Computed values

Crystal, System, Theory, Remark, Electronic reaction energy [eV], Reaction free energy with each gas at 1 bar (200 °C) [eV], Reaction free energy with each gas at 1 bar (300 °C) [eV], Reaction free energy with each gas at 1 bar (400 °C) [eV]
reaction MoOCl4(g) + 2 SiH4(g) → Mo(s) + 2 SiCl2(g) + 4 H2(g) + 1/2 O2(g), -, optB88-vdW//rev-vdW-DF2, "this method missed its lab check, putting depositions too far uphill", 3.04, 0.60, 0.14, -0.33
reaction Ru(C6H6)(tmm)(g) + H2(g) → Ru(s) + C6H6(g) + 2 C2H4(g), tmm: trimethylenemethane, rev-vdW-DF2, "this method missed its lab check, putting depositions too far uphill", -1.18, -2.03, -2.23, -2.42